Computed values

* R3m GeTe(11-20) on P42/mmc PtS(112), fit 2: r2SCAN+rVV10 work of separation per unit area 1.27 J m-2, shortest distance across the interface 2.37 Å, interface dipole barrier -0.670 eV
* monoclinic MoTe2(001)/tetragonal Mo2N(001): r2SCAN+rVV10 work of separation per unit area 1.45 J m-2, shortest distance across the interface 2.68 Å, contact potential Vc 1.01 eV
* Pm-3m HoHg(111) on P4/nmm NaMgAs(001): r2SCAN+rVV10 shortest distance across the interface 3.00 Å, interface dipole barrier 1.36 eV
* V5Se8 in C2/m: r2SCAN+rVV10 cell volume per atom 20 Å3/atom
* (21-30)-oriented Hf3Ta2Ge3 surface in P6_3/mcm: r2SCAN+rVV10 work function 4.2 eV
* hexagonal NiSb(10-10)/cubic LaAlO3(110): r2SCAN+rVV10 shortest distance across the interface 2.52 Å, interface dipole barrier 0.226 eV
* tetragonal TiAl(101)/hexagonal MoTe2(0001): r2SCAN+rVV10 shortest distance across the interface 2.77 Å, interface dipole barrier 0.199 eV
* monoclinic As2Te3(001) grown on orthorhombic YF3(111): r2SCAN+rVV10 with HSE06 band edges valence band offset (As2Te3 relative to YF3) 5.12 eV, conduction band offset (As2Te3 relative to YF3) -4.53 eV
* Al0.4375Ga0.5625As/MgS0.5625Se0.4375 heterojunction on Ge(110): HSE06 + spin-orbit coupling (remark: this method failed a lab check: barrier for electrons) conduction band offset (MgS0.5625Se0.4375 relative to Al0.4375Ga0.5625As) -0.0395 eV
* tetragonal CuAlS2(101)/monoclinic In2Ge2O7(010): r2SCAN+rVV10 work of separation per unit area 1.09 J m-2, shortest distance across the interface 1.76 Å, interface dipole barrier 0.456 eV
* tetragonal CuAl2(101)/hexagonal Ru(0001), coincidence cell 2: r2SCAN+rVV10 work of separation per unit area 4.20 J m-2, shortest distance across the interface 2.43 Å, contact potential Vc -0.417 eV
* TaNi2 in I4/mmm: r2SCAN magnetic moment 0.0 μ_B/atom
* P63/mmc Be(0001) on Pm-3m LaAlO3(110), fit 2: r2SCAN+rVV10 (remark: this method failed a lab check: work of separation) work of separation per unit area 1.16 J m-2
* tetragonal Mn2Au(001)/rhombohedral MgAl2Se4(0001) interface, coincidence cell 2: r2SCAN+rVV10 with HSE06 band edges (remark: this method failed a lab check: a barrier's change between two metals on one substrate) electron injection barrier 0.0638 eV, hole injection barrier 1.89 eV
* hexagonal AlN(11-20)/cubic Si(110): r2SCAN+rVV10 work of separation per unit area 2.28 J m-2, shortest distance across the interface 1.80 Å, interface dipole barrier -1.39 eV
* SnS on GeSe: r2SCAN+rVV10 with HSE06 band edges conduction band offset (SnS relative to GeSe) 0.191 eV
* cubic Pd(111)/rhombohedral Ba2PCl(0001) interface: r2SCAN+rVV10 with HSE06 band edges (remark: this method failed a lab check: a barrier's change between two metals on one substrate) electron injection barrier 1.49 eV, hole injection barrier 0.321 eV
* tetragonal NbP(103)/tetragonal MnAl(001): r2SCAN+rVV10 work of separation per unit area 3.38 J m-2, shortest distance across the interface 2.30 Å, contact potential Vc 1.16 eV
* Ni2PdSi in Cmcm: r2SCAN calculated E_gap 0.0 eV
* interface between Ti3La and Al2O3: r2SCAN (remark: a learned potential made the glass) Φm of the separated electrode 2.72 eV, unrelaxed interfacial separation energy per unit area 3.09 J m-2
* Re(0001)–1L-α-In2Se3 (tetrahedral In down) interface: r2SCAN+rVV10 with HSE06 band edges (remark: the sheet didn't stay whole; this method failed a lab check: a barrier's change between two contacts, against spectra) electron injection barrier -0.0140 eV, hole injection barrier 1.55 eV
* Pnnm FeSe2(101) on Pm-3m BaSnO3(110), fit 2: r2SCAN+rVV10 work of separation per unit area 1.25 J m-2, shortest distance across the interface 1.95 Å, interface dipole barrier 0.110 eV
* Pbam Pb3O4(100) on P4mm BaTiO3(110): r2SCAN+rVV10 work of separation per unit area 1.04 J m-2, shortest distance across the interface 2.01 Å, interface dipole barrier 0.0854 eV
* trigonal SrZn2As2(0001) grown on hexagonal Sr3GaN3(0001): r2SCAN+rVV10 with HSE06 band edges valence band offset (SrZn2As2 relative to Sr3GaN3) 1.49 eV, conduction band offset (SrZn2As2 relative to Sr3GaN3) 1.16 eV
* YVO4(110)–Pb(111) interface: r2SCAN+rVV10 with HSE06 band edges electron injection barrier 0.333 eV
* cubic YP(100)/cubic SrO(100) interface: r2SCAN+rVV10 with HSE06 band edges (remark: this method failed a lab check: a barrier's change between two metals on one substrate) electron injection barrier 2.40 eV, hole injection barrier 2.38 eV
* tetragonal HgCdTe2(100) [zincblende (110)]/cubic SrO(100): r2SCAN+rVV10 work of separation per unit area 0.407 J m-2, shortest distance across the interface 2.22 Å, interface dipole barrier 2.00 eV
* cubic ZnTe(110) grown on orthorhombic LaYO3(100), coincidence cell 2: r2SCAN+rVV10 with HSE06 band edges valence band offset (ZnTe relative to LaYO3) 2.33 eV, conduction band offset (ZnTe relative to LaYO3) -1.99 eV
* Fm-3m La(100) on R-3m Ti5Al2C3(0001): r2SCAN+rVV10 work of separation per unit area 2.40 J m-2, shortest distance across the interface 2.70 Å, contact potential Vc -1.97 eV
* cubic PrMg(110)/cubic Fe(110): r2SCAN+rVV10 work of separation per unit area 2.96 J m-2, shortest distance across the interface 2.64 Å, contact potential Vc -1.60 eV
* cubic Pt(110)/orthorhombic DyCl3(010): r2SCAN+rVV10 shortest distance across the interface 2.41 Å, interface dipole barrier 1.06 eV
* cubic VIr3(111)/tetragonal FePd(101): r2SCAN+rVV10 work of separation per unit area 4.77 J m-2, shortest distance across the interface 2.61 Å, contact potential Vc 0.779 eV